Formula & Case & Method & Remark & Log10 of the rate constant of desorption of the gaseous product in s⁻¹ (250 °C) \\
\hline
SiOCH, modeled as methylated amorphous SiO$_{2}$ with 2.8 Si-CH$_{3}$ and 1.4 OH per nm² & reaction O-H* + Ru(acac)3 → O-Ru(acac)2* + Hacac (Ru(acac)3 = tris(acetylacetonato)ruthenium) at a full inhibitor layer of acetic acid (bound by AcOH + OH* → C2H3O2* + H2O; 0.7 per nm²), cell footprint 1.45 nm², gas pressure set to 10 Pa & transition-state theory on HSE06-D3(BJ)//r2SCAN+rVV10 & not checked against measurements; one patch of a glass that a learned potential made; the slab may have a lower form; with estimated vibrations & 8.0 \\
β-Si3N4(0001) with 6.0 Cl and 6.0 NH per nm² & reaction Cl* + Hf(NEtMe)4 → NEtMe* + HfCl(NEtMe)3 (Hf(NEtMe)4 = tetrakis(ethylmethylamido)hafnium), 1.50 nm² cell, gas at 10 Pa & transition-state theory on HSE06-D3(BJ)//r2SCAN+rVV10 & not checked against measurements & 12.5 \\
a-HfO$_{2}$ with a surface OH coverage of 6.7 per nm² & reaction C6H6N* + H2O → aniline + OH* at a full inhibitor layer of aniline (bound by aniline + OH* → C6H6N* + H2O; 4.2 per nm²), cell footprint 1.19 nm², gas pressure set to 10 Pa & transition-state theory on optB88-vdW//r2SCAN+rVV10 & r2SCAN+rVV10 missed its lab check on layers' densities and losses; one patch of a glass that a learned potential made & 12.2 \\